AlH(CH3)2_ads + CuCl_ads → AlH(CH3)2Cl_ads + Cu_ads on mixed Al/Cu-terminated θ-CuAl2(101)
functional: optB88-vdW//rev-vdW-DF2
remark: this method puts whole depositions too far uphill; a bond is so stretched that an adsorbate may be little more than its pieces
ΔE_rxn (species adsorbed separately): -0.19 eV

a-SiC:H (42 at.% H, Si40C44H60), reaction Si-CH3 + CH3OH → Si-OCH3 + CH4 of one molecule with one Si-CH3 bond, mean over 3 typical bonds
functional: PBE0-D3(BJ) on r2SCAN+rVV10 geometries
remark: the same calculation in r2SCAN+rVV10 missed its lab check on reaction energies; the glass is a bond-switching model
E_products − E_reactants (free molecule and empty glass as reactants, byproduct removed to the gas phase): -1.16 eV

the reaction Zr(N(CH3)2)3(Cp)* + H* → Zr(N(CH3)2)2(Cp)* + HN(CH3)2* on Si-terminated ZrSi2(021) (axes c < a < b)
functional: optB88-vdW//rev-vdW-DF2
remark: this method puts whole depositions too far uphill
ΔE_rxn (species adsorbed separately): -0.96 eV

ligand release Al(CH3CH(CH2)CH3)(CH3O)* → Al(CH3O)* + CH3CH(CH2)CH3* on the Al-terminated D023 ZrAl3(110) slab
functional: rev-vdW-DF2
remark: this method puts whole depositions too far uphill
ΔE_rxn (species adsorbed separately): 0.73 eV

NH3* → NH2* + H* on Ir(211) at a MeCp precoverage of 1.6 nm⁻², 1.82 nm² cell
functional: rev-vdW-DF2
remark: not checked against measurements
ΔE_rxn (species adsorbed separately): -0.70 eV

Hf(NH3)Br2* → Hf(NH2)Br2* + H* on Hf/N-terminated HfN(100)
functional: RPBE//rev-vdW-DF2
remark: this method puts whole depositions too far uphill
ΔE_rxn (species adsorbed separately): -0.92 eV

amorphous phase of WO3, reaction W-O + H2 → W-H + H-O of one molecule with one W-O bond, at one 1.83 Å bond picked as typical, with the attacked W bonded to 6 O, and the leaving O to 2 W at an angle of 112° to the bond
functional: r2SCAN on r2SCAN+rVV10 geometries
remark: the same calculation in r2SCAN+rVV10 missed its lab check on reaction energies; a learned potential made the glass; its cells are open ones, with large voids; the search is unsure in glasses with a metal; reducing the cations instead may be far more favourable; the attacked bond doesn't fully break
reaction energy ΔE referenced to the isolated molecule and the bare glass, negative if favorable: 0.89 eV

reaction Ru(cyclo[CH2CHCHCHCHCH])(PhEt)* → Ru(PhEt)* + cyclo[CH2CHCHCHCHCH]* on Ru(10-11), PhEt: ethylbenzene
functional: RPBE//rev-vdW-DF2
remark: this method puts whole depositions too far uphill; an adsorbate's ring lies on the surface, and has nearly left its metal
ΔE_rxn (species adsorbed separately): -0.69 eV